Calculated properties

compound	space group	functional	result
C<sub>5</sub>H<sub>4</sub>CuN<sub>3</sub>O	Pnma	r²SCAN+rVV10	effective mass of holes in the b direction 4.1 mₑ; effective hole mass parallel to a 10 mₑ; hole effective mass along the c axis 40 mₑ
LiTlMn2Br6	C2/c	r²SCAN+U+rVV10	⟨μ<sub>spin</sub>(Mn)⟩ including induced moments 5 Bohr magnetons
Sc<sub>2</sub>MnGa<sub>5</sub>	I4/mmm	r²SCAN	mean atoms-in-molecules (AIM) charge on Sc 1.40 e; mean atoms-in-molecules (AIM) charge on Mn 0.14 e; mean atoms-in-molecules (AIM) charge on Ga -0.59 e
NiPdPtGa	F-43m	r²SCAN	volume-normalised absorption cross-section of a small spherical particle in water over 400–700 nm 17 μm²/μm³; volume-normalised absorption cross-section of a small spherical particle in water over 700–1350 nm 6.0 μm²/μm³
Sc<sub>3</sub>Ni<sub>3</sub>Zn	Cmcm	r²SCAN	g(E<sub>F</sub>) 0.56 per eV per atom
BaNpS<sub>3</sub>	Pnma	r²SCAN+rVV10	nearest-neighbour Np–S distance 2.66 Å; nearest-neighbour Ba–S distance 3.15 Å
CeMg<sub>3</sub>	Fm-3m	r²SCAN	Ce 5d PDOS per atom integrated over occupied states 3.5; Ce 5d-band center vs. E<sub>F</sub> (occupied states) -1.47 eV; Ce 4f PDOS per atom integrated over occupied states 1.2; Ce 4f-band center vs. E<sub>F</sub> (occupied states) -0.53 eV
Ca<sub>4</sub>SnS<sub>5</sub>	I4	r²SCAN	shear elastic modulus 37.4 GPa; elastic modulus (E) 92.5 GPa; Poisson ratio (ν) 0.24; crystal density 3.09 g/cm3; bulk modulus 58.3 GPa; Ranganathan–Ostoja-Starzewski anisotropy index 0.52